DFT results

Task: estimate the N12 result for IrGa4Al (I4/mcm) (-3.6% biaxial strain in the (001) plane).
Answer: volume 15.3 Å³/atom

Task: estimate the HSE06 result for Ba₂SO (Pnnm).
Answer: volume 27.2 Å³/atom

Task: estimate the SevenNet-0 (machine-learned potential) result for ScPt₂Ga₇ (I4/mmm).
Answer: volume 17.9 Å³/atom

Task: estimate the SevenNet-l3i5 (machine-learned potential) result for ScPd₆Sb (P4/mmm).
Answer: volume 16.5 Å³/atom